Crystal & Space group & Method & Result \\
\hline
rhombohedral Y3La4CaSe8 & R-3m, #166 & r2SCAN+rVV10 & resistivity times mean free path along worst axis 17.2 ×10⁻¹⁶ Ω m² \\
tetragonal Cs2GeI2Br2 & I4/mmm, #139 & r2SCAN+rVV10 & mean Bader charge (Cs) 0.83 e; mean Bader charge (Ge) 0.91 e; mean Bader charge (I) -0.66 e; mean Bader charge (Br) -0.63 e \\
tetragonal SnSc2Y & P4/mmm, #123 & r2SCAN & magnetic moment 0.65 μB/atom \\
orthorhombic NiCo2Ti6 & Fmmm, #69 & r2SCAN & states at the Fermi level per eV per atom of its element (Ti 3d) 0.70; states at the Fermi level per eV per atom of its element (Co 3d) 0.30; states at the Fermi level per eV per atom of its element (Ni 3d) 0.47 \\
monoclinic Sn3Pd2Ca3 & C2/m, #12 & r2SCAN & unscreened plasma energy of free electrons 3.99 eV; least unscreened plasma energy over polarisations 3.49 eV; lowest plasmon 11.80 eV; plasmonic quality −ε1/ε2 at 633 nm 0.52; sunlight absorbed by an opaque piece 40 %; daylight through a 10 nm film 38 % \\
InGa4 & Fmmm & r2SCAN & width of hyperbolic range 0.00 eV; mean interband ε2 from 800 to 2500 nm 69 \\
Ba8PtAu2Zn & P2/m & r2SCAN & volume 48.9 Å³/atom \\
orthorhombic SnNi4Y & Cmmm, #65 & r2SCAN & interband ε2 (3 eV) 8.0; interband ε2 (5 eV) 6.6 \\